DFT results

At the HSE06 level, a copper–carbon defect pair (Cu(i)–C(O)) in alpha-quartz silicon dioxide (N↑ − N↓ equivalent to 1 μB at q = 0 and 0 μB at q = -1, higher-lying local minimum at q = 0) (remark: one vibration describes it poorly; such values missed their lab check) shows an electron–phonon coupling strength (Huang–Rhys factor) in charge state 0, from the geometry of charge state -1 of 40, an effective phonon frequency ħΩ for charge state 0 in the 0/-1 configuration coordinate diagram of 27 meV, an electron–phonon coupling strength (Huang–Rhys factor) in charge state -1, from the geometry of charge state 0 of 37, an effective phonon frequency ħΩ for charge state -1 in the 0/-1 configuration coordinate diagram of 26 meV, an emission FWHM at 0 K for electron capture in charge state 0 of 0.50 eV and a luminescence band width at 0 K for capture of a hole by the defect with charge -1 of 0.49 eV.